Calculated properties

crystal & space group & case & theory & result \\
\hline
TaV2Mo3 & Cmmm & - & PET-MAD-S 1.6 (machine-learned potential) & G$_{H}$ 68.22 GPa; Young's modulus (Voigt–Reuss–Hill average) 180.9 GPa; Hill-averaged Poisson ratio 0.326; aggregate compressional wave velocity V$_{P}$ 5.065 km/s; isotropic aggregate V$_{S}$ 2.575 km/s; Debye temperature (elastic) 345.7 K \\
HfLaNbO$_{6}$ & #163 & +1% biaxial strain in the (0001) plane & r2SCAN meta-GGA & atomic volume 14 A^3/atom \\
RbLi₂AsBr₆ & R3̄, no. 148 & on the lattice of RbLi2SbBr6 & PBE0 & theoretical E$_{g}$ (direct) 4.643 eV \\
BGa$_{2}$P$_{3}$ & #156 & - & PBEsol+D3(BJ) & directionally averaged hole effective mass (harmonic mean) 0.237 m_e \\